Calculated properties

[PET-OMat-S (machine-learned potential)] Ta6GaSb in Pm-3: lowest zone-center optical phonon frequency (negative if imaginary) = 72.55 cm-1
[r²SCAN] Sr2ZnO2Br2 in C2/m, biaxially strained by -0.5% in the (100) plane: lowest zone-center optical phonon frequency (negative if imaginary) = 62.21 cm-1, mean high-frequency relative permittivity = 3.513, n_avg (long-wavelength limit, mean over directions) = 1.874
[MACE-MPA-0 (machine-learned potential)] Cs2Li4PSb in Pmm2: lowest zone-center optical phonon frequency (negative if imaginary) = 24.39 cm-1
[vdW-DF3-opt1] La2AsTe in R-3m: lowest zone-center optical phonon frequency (negative if imaginary) = 101.3 cm-1
[LC-ωPBE] ordered Cd0.8Zn0.2Te in I-4m2: lowest zone-center optical phonon frequency (negative if imaginary) = 34.05 cm-1
[HSE06] Li5Cu in P4/mmm: lowest zone-center optical phonon frequency (negative if imaginary) = 63.74 cm-1
[r²SCAN] AlB2-type ScB2 in P6/mmm, +3% uniaxial strain along [0001]: lowest zone-center optical phonon frequency (negative if imaginary) = 392.9 cm-1
[PBEsol] AgIn2S3I in Cm: lowest zone-center optical phonon frequency (negative if imaginary) = 21.48 cm-1